Computed values

* AgCs$_2$F (R$\bar{3}$m, rhombohedral): r2SCAN volume 37 Å³/atom
* PtBaSb (Pnma, orthorhombic): r2SCAN energy of formation -1.0 eV/atom
* Co$_3$BiO$_6$ (Cmcm, orthorhombic), NM calculation: r2SCAN+rVV10 calculated band gap 1.1 eV
* SrSi$_7$P$_{10}$ (P1, triclinic): r2SCAN net moment 0.0 μB/atom
* W$_2$Nb$_2$Ba$_3$O$_{13}$ (I4/mmm, tetragonal), NM calculation: r2SCAN energy of formation -2.8 eV/atom
* NiAgF$_3$ (Imm2, orthorhombic): r2SCAN+U volume 13 Å³/atom
* Ir$_5$CeSi$_2$ (Immm, orthorhombic): r2SCAN volume 16 Å³/atom
* Sn$_5$Li$_{13}$ (P$\bar{3}$m1, trigonal): r2SCAN net moment 0.0 μB/atom